First-principles data

Calculations on wurtzite SZn (+6.75% shear strain between [0001] and [11-20]) with GGA-PBEsol yield an E(ε) − E(0) of 7.759 meV atom⁻¹ and a shear stress of 1.907 GPa.
Calculations on Cd3STe4Zn2 [Cm, No. 8] (-1.2% biaxial strain in the (010) plane) with Stillinger-Weber (force field) yield an E(ε) − E(0) of 2.471 meV atom⁻¹ and an average in-plane stress (tensile positive) of -1.129 GPa.
With GFN1-xTB (tight binding), we obtain for B3 BeSe (+3% biaxial strain in the (001) plane) an E(ε) − E(0) of 15.12 meV atom⁻¹ and an average in-plane stress (tensile positive) of 4.553 GPa.
Calculations on BaF6Si [R-3m, No. 166] (+2% uniaxial strain along [0001]) with r²SCAN yield an E(ε) − E(0) of 1.843 meV atom⁻¹ and a uniaxial tensile stress (negative in compression) of 2.177 GPa.
Calculations on MgMoN2 [P6_3/mmc, No. 194] (-4.5% biaxial strain in the (10-10) plane, other dimensions held) with GGA-PBEsol yield an E(ε) − E(0) of 89.28 meV atom⁻¹ and an average in-plane stress (tensile positive) of -36.30 GPa.
With vdW-DF-cx, we obtain for AgCsKSb [P2_1/m, No. 11] (-3.6% biaxial strain in the (001) plane) an E(ε) − E(0) of 6.749 meV atom⁻¹ and an average in-plane stress (tensile positive) of -0.820 GPa.
Calculations on α-PbO2-type GeO2 (+3% shear strain between [010] and [100]) with r²SCAN yield an E(ε) − E(0) of 4.555 meV atom⁻¹ and a shear stress of 5.314 GPa.
Calculations on CSi6Sn [P-42m, No. 111] (-2.4% biaxial strain in the (001) plane) with GGA-PBEsol yield an E(ε) − E(0) of 11.06 meV atom⁻¹ and an average in-plane stress (tensile positive) of -4.123 GPa.
With r2SCAN+D3(BJ)-ATM, we obtain for F8MgY2 [C2/m, No. 12] (+3% uniaxial strain along [010]) an E(ε) − E(0) of 6.749 meV atom⁻¹ and a uniaxial tensile stress (negative in compression) of 5.541 GPa.
With rigid-ion Morse (force field), we obtain for MgZn3O4 [P-43m] (-4.5% uniaxial strain along [001], other dimensions held) an E(ε) − E(0) of 12.48 meV atom⁻¹ and a uniaxial tensile stress (negative in compression) of -7.667 GPa.
Calculations on AlGa2Ir3 [P4/mmm, No. 123] (-0.75% biaxial strain in the (001) plane) with LDA yield an E(ε) − E(0) of 1.510 meV atom⁻¹ and an average in-plane stress (tensile positive) of -1.029 GPa.
Calculations on Ge2S3SeSn2 [R3m, No. 160] (+2.25% shear strain between [1-100] and [0001]) with HSE (remark: doubtful: it relaxed to a cell whose proportions differ from the given one's by over 8%) yield an E(ε) − E(0) of 0.977 meV atom⁻¹ and a shear stress of 0.589 GPa.